baddeleyite-type HfO2, Si_Hf–W_Hf pair, M_tot = 2 μ_B at q = -2, M_tot = 1 μ_B at q = -3, metastable state at q = -2; DFT (r2SCAN) (remark: the pair isn't bound at some charges; one charge would lose its carrier to a band; such barriers missed their lab check, and real ones can be far lower); classical capture barrier from the configuration-coordinate curves (electron capture at charge -2): 0.19 eV
4H-SiC, S_C–v_C pair, C(h) and C(k) sites, total magnetization 1 μ_B (q = +3) and 0 μ_B (q = +2); DFT (r2SCAN) (remark: the pair isn't bound at some charges; from an extrapolated curve; such barriers missed their lab check, and real ones can be far lower); classical capture barrier from the configuration-coordinate curves (electron capture at charge +3): 2.39 eV
MgO, Pb_Mg, total magnetic moment 0 μB for q = +2 and 1 μB for q = +1; hybrid DFT (HSE06) (remark: such barriers missed their lab check, and real ones can be far lower); classical capture barrier from the configuration-coordinate curves (electron capture at charge +2): 0.80 eV; Marcus capture barrier (electron capture at charge +2): 0.79 eV; classical capture barrier from the configuration-coordinate curves (hole capture at charge +1): 0.51 eV; Marcus capture barrier (hole capture at charge +1): 0.39 eV
β-Si3N4 [P63/m], H_i–H_i pair, M_tot = 1 μ_B at q = -1, M_tot = 0 μ_B at q = -2, metastable state at q = -2; DFT (r2SCAN) (remark: one charge is never the lowest (negative U); the pair isn't bound at some charges; such barriers missed their lab check, and real ones can be far lower); classical capture barrier from the configuration-coordinate curves (electron capture at charge -1): 0.38 eV